DFT results

| Compound | Symmetry | Case | Functional | Remark | ¹⁷O HFC principal value A_ii (lowest in magnitude) [MHz] | ¹⁷O HFC principal value A_ii (second largest in magnitude) [MHz] | Largest-magnitude principal value of the ¹⁷O hyperfine tensor [MHz] | Core-polarization contribution to the ¹⁷O isotropic hyperfine coupling constant [MHz] |
|---|---|---|---|---|---|---|---|---|
| monoclinic HfO2 | P21/c | Mg on Hf's site next to Ti on Hf's site, charge -1, spin 1/2, about C1 symmetry, nucleus: O with 1 Mg at 2.16 Å and 2 Hf at 2.17 to 2.23 Å, with the most spin | HSE06 | this charge is never the stable one | 80.6 | 81.3 | -296 | 107 |
| monoclinic zirconia | P2₁/c, monoclinic | N–Si defect pair (N(O)–Si(Zr)), charge +2, spin 1/2, on the O site with 3 Zr at a mean 2.09 Å, about C1 symmetry, nucleus: O with 3 Zr at 2.05 to 2.13 Å, 2.66 Å from the atom with the most spin | HSE06 | - | -9.74 | -9.80 | -19.1 | 2.12 |
| alpha-alumina | R-3c, rhombohedral | Al-site Ca, charge 0, spin 1/2, about C1 symmetry, nucleus: O with 3 Al at 1.86 to 1.96 Å, 1 O at 2.12 Å and 1 Ca at 2.15 Å, with the most spin | HSE06 | - | 7.72 | 8.26 | -223 | 64.2 |